DFT results

Calculations on manganese substituting for molybdenum (Mn(Mo)) in TiTa2Mo6 (P-31m) (1 out of 18) with PBEsol yield a substitution energy E_sub of 0.42 eV.

With rVV10, we obtain for molybdenum substituting for hafnium (Mo(Hf)) in HfRhNiZn (I-4m2) (1 out of 8) (remark: doubtful: it includes the strain energy of another functional's geometry) a substitution energy E_sub of 2.02 eV.

Calculations on zinc substituting for iron (Zn(Fe)) in Nb2V3Fe (R-3m) (1 out of 4) with MACE-MPA-0 (machine-learned potential) yield a substitution energy E_sub of 0.75 eV.

Calculations on thallium substituting for indium (Tl(In)) (site 2 of 2) in Mg12RhIn3 (P4/mmm) (1 out of 6) with MACE-MPA-0 (machine-learned potential) yield a substitution energy E_sub of 0.15 eV.